Crystal, Space group, Case, Method, Remark, Result
MnFe8Pt2Pd, Amm2, strained +4.5% in shear between [001] and [010], hybrid DFT (HSE06), not the ground state, net magnetic moment 2.5 μB per atom
ScCu5, F-43m, -, PET-MAD-S 1.6 (machine-learned potential), -, bulk modulus 114 GPa
TlAgSe, P4/nmm, -, TPSS, -, calculated smallest direct gap 0.713 eV
Li2AgAsSeS3, Cm, +2.4% biaxial strain in the (100) plane, hybrid DFT (HSE06), -, lattice constant a 8.117 Å; lattice constant b 8.276 Å; lattice constant c 6.796 Å; density 3.445 g/cm³; mean distance to the nearest neighbour 2.313 Å; shortest distance from Ag to its first shell of neighbours 2.585 Å
InGa5P2As4, P3m1, -, TPSSh, -, calculated band gap 0.8 eV
SnGeS2Se2, -, two-dimensional (2D) nanosheet, DFT-PBEsol, -, ionization potential 6.0 eV
Mn5B2Si, I4/mcm, -, DFT-PBEsol, -, formation energy -0.5 eV per atom
Ba2SrTi3O9, Cm, strained +4.5% in shear between [001] and [100], rigid-ion Morse (force field), doubtful, energy relative to the unstrained cell 10.15 meV/atom; shear stress 5.748 GPa
Cs2MoBr5I, I4mm, -, AM05, -, density of states within about 0.2 eV of the Fermi level 0.651 states/eV per atom; spin polarisation near the Fermi level 100 %; largest spin moment on one atom 1.618 μB
Nb3Se2, I4/mmm, +2% biaxial strain in the (001) plane, DFT (LDA), -, calculated band gap 0.0 eV
YSO, P1, -, SevenNet-0 (machine-learned potential), -, formation energy -2.4 eV per atom
MnCo3Al2Ga2, P4mm, -, DFT-PBEsol, -, volume 12 Å³ per atom
Fe7Pt, I4/mmm, -, N12, -, density of states within about 0.2 eV of the Fermi level 0.730 states/eV per atom; spin polarisation near the Fermi level -24.38 %; largest spin moment on one atom 2.572 μB
Li2GaAlO4, Pmn2_1, -, rSCAN, -, formation energy -2.6 eV per atom
Mn2AlB2 MAB phase, Cmmm, -, hybrid DFT (HSE06), "doubtful: the run may have ended in a false, metastable or unconverged electronic or spin state", net magnetic moment 0.2 μB per atom
Pb3HgSSe3, Cm, -, hybrid DFT (HSE06), -, calculated smallest direct gap 1.233 eV; shear modulus (Hill average) 15.55 GPa; Young's modulus (Hill average) 38.31 GPa; Poisson's ratio (Hill average) 0.232; longitudinal speed of sound in a polycrystal 2.411 km/s; transverse speed of sound in a polycrystal 1.424 km/s
TaZnIn2, P4/mmm, -, hybrid DFT (HSE06), -, density of states within about 0.2 eV of the Fermi level 0.591 states/eV per atom; mean Fermi velocity 5.326 10⁵ m/s
Cs2SnIClBr2, Pm, -, DFT (r2SCAN), -, formation energy -1.5 eV per atom
KU2Te6, Immm, -, PBEsol+SOC, -, net magnetic moment 0.3 μB per atom
Mg4Pt2GaGe, P-6m2, -, DFT (r2SCAN), -, reflectance at 589 nm 52.71 %; refractive index at 589 nm 2.957; extinction coefficient at 589 nm 3.059; extinction coefficient at 193 nm 1.787
FeCo3Ni3, P6_3/m, "biaxial ε∥ = -2.4%, (0001) plane", hybrid DFT (HSE06), -, net magnetic moment 1.5 μB per atom
Ir5Co, Amm2, parallel spin configuration, BLYP, doubtful, volume 15 Å³ per atom
Ga3InAlN5, R3m, -, DFT (LDA), -, calculated smallest direct gap 1.331 eV
CS2, P42/mnm, -, rVV10, -, elastic constant C33 11.26 GPa; elastic constant C44 3.30 GPa